Q: What does HISS give for self-trapped holes (a peroxide at charge +2) in amorphous InGaZnO4 (cooled at 270 K/ps) (on atoms within a few Å of an O site at the top of the valence band, originally bonded to Zn at 1.95 Å, In at 2.10 Å, Ga at 2.12 Å, Ga at 2.13 Å) (remark: a learned potential made the glass; not checked against measurements, and a related check on crystals missed; one site in one model; includes a lasting rearrangement of the glass)?
A: The (2+/0) transition level below the conduction band is 2.26 eV and the (2+/0) transition level above the valence band is 1.13 eV.

Task: estimate the DD-PBE0 on HSE06 geometries result for Mg on Si's site in alpha-quartz SiO2 (P3221) (charge -1, spin 1/2, about C1 symmetry, nucleus: O with 1 Si at 1.65 Å and 1 Mg at 2.01 Å, with the most spin) (remark: HSE06, which gave the structure, may spread the hole too far).
Answer: isotropic ¹⁷O hyperfine constant A_iso -55.8 MHz, ¹⁷O dipolar hyperfine coupling T (A∥ = a_iso + 2T) -133 MHz, e²qQ/h for ¹⁷O -15.3 MHz and atomic spin population (Voronoi partitioning) 0.897 electrons